| formula | space group | system | functional | remark | work function [eV] | measured |
|---|---|---|---|---|---|---|
| orthorhombic ZnPdIrCa2(100) | Imm2 | 8.3 Å thin film | optB88-vdW | - | 2.75 | - |
| orthorhombic NiRu6Ta5(001) | Immm | 12.8 Å thin film | DFT-r2SCAN | - | 4.75 | - |
| trigonal ZnPt2Ge2(0001) | P-3m1 | 10.3 Å thin film | r2SCAN+SOC | doubtful | 4.75 | - |
| orthorhombic Nb2ZrC3(010) | Immm | 4.5 Å thin film | optB88-vdW | - | 3.52 | - |
| tetragonal PtIr5(110) | P4/mmm | 5.8 Å thin film | DFT-r2SCAN | - | 5.49 | - |
| hexagonal BiSnTi4N2(11-20) | P-6m2 | 4.8 Å thin film | AM05 | - | 3.33 | - |
| La2Ir | - | (10-10) film, about 11 Å thick | PBEsol+SOC | - | 2.58 | - |
| trigonal WNbHfC3(11-20) | P3m1 | 4.7 Å thin film | DFT-PBEsol | - | 4.07 | - |
| tetragonal Ga2BaGe2(100) | I4/mmm | 8.9 Å thin film | HSE12s | - | 3.84 | - |
| rhombohedral Ni3PdSc4(10-10) | R-3m | 5.2 Å thin film | DFT-HSE06 | - | 3.25 | - |
| tetragonal SnTi2(001) | I4/mmm | 4.5 Å thin film | r2SCAN+SOC | - | 3.36 | - |
| CuNi2Co2 | - | (10-10)-oriented film, approximately 8 Å thick, indexed in the ordered unit cell, with Ir on the outermost Ni sites | HSE12s | doubtful | 4.38 | - |
| orthorhombic AlCoTi(001) | Cmcm | 10.0 Å thin film | DFT (LDA) | - | 3.90 | - |
| monoclinic Pt2IrMo3(001) | P2/m | 13.3 Å thin film | DFT (LDA) | - | 5.20 | - |
| orthorhombic MoW6Ta5(001) | Immm | 13.5 Å thin film | DFT-PBEsol | - | 4.81 | - |
| Fe2GeSi | P4/mmm | (110) surface, 9.9 Å film | DFT-r2SCAN | - | 4.79 | - |
| tetragonal HfGeS(100) | P4/nmm | 9.0 Å thin film | DFT-HSE06 | - | 4.51 | - |
| CoFe3Mn | - | (010)-oriented film, approximately 8 Å thick, indexed in the ordered unit cell, with Pd on the outermost Mn sites | DFT-PBEsol | - | 4.97 | - |
| Zr2TiIr2In3 | Amm2 | (010) surface, 19.3 Å film | DFT-PBEsol | - | 3.93 | - |
| Ag9Cu | P4/m | (110) surface, 4.5 Å film | SCAN+rVV10 | doubtful: the k-mesh, or the interpolation on it, may be too coarse | 4.21 | - |
| Al3Zr2 | - | (110)-oriented film, ~9 Å thick ({210} of the parent cubic lattice) | DFT-HSE06 | - | 3.64 | - |
| CuAu5Sn4 | I4 | (110) surface, 11.8 Å film | DFT-PBEsol | - | 4.37 | - |
| cubic AlPtFeHf(110) | F-43m | 6.6 Å thin film | mBEEF | - | 4.50 | - |
| Zr4AuGe | P4/mcc | (101) surface, 8.4 Å film | DFT-PBEsol | - | 3.71 | - |
| tetragonal SnSc2O2(100) | I4/mmm | 7.1 Å thin film | DFT-HSE06 | doubtful | 3.11 | - |
| rhombohedral Rh (rhodium) | R-3m | (0001) slab, 4.4 Å thin film | r2SCAN+SOC | - | 5.18 | Rh (phase not stated): work function 4.8 eV (polycrystal, from Richardson plot, thermionic emission) |
| tetragonal MnCrVTi(110) | P4mm | 10.2 Å thin film | SG4 | - | 4.52 | - |
| rhombohedral CuGePSe(11-20) | R3m | 17.3 Å thin film | OFR2 | - | 4.68 | - |
| Cu5Ag4 | - | (001)-oriented film, thickness ≈ 12 Å, indexed as {531} in the underlying cubic cell, Rh substituted for the outermost Ag | HSE03 | - | 4.45 | - |
| monoclinic InCu2Pd8(001) | C2/m | 11.8 Å thin film | HSEsol | - | 4.84 | - |
| rhombohedral ordered In0.75Ga0.25Te(11-20) | R-3m | 10.7 Å thin film | DFT (LDA) | - | 4.50 | - |
| monoclinic In3Ti4Hf2(100) | C2/m | 13.8 Å thin film | vdW-DF-cx | - | 3.42 | - |